Computed values

Within PBE, NiPtAl2 (110) in Fm-3m is found to have an adsorption energy of Cl by PBE of -0.96 eV, an adsorption energy of OH by PBE of -0.83 eV and an adsorption energy of Cl less that of OH by PBE of -0.14 eV.